compound  case  method  remark  length of the shortest bond from sulfur to surface silicon [Å]  max. S-Si bond length (adsorbate-substrate) [Å]  height above the topmost non-hydrogen atom of the adsorbate-free surface [Å]
Si(111), with one H on each top Si atom  S atom (bonded to 2 Si of the surface) of adsorbed atomic S, coverage 0.87 per nm²  r2SCAN+rVV10  at best metastable, as a reacted form is lower; a bond of the surface opens  2.10  2.19  1.2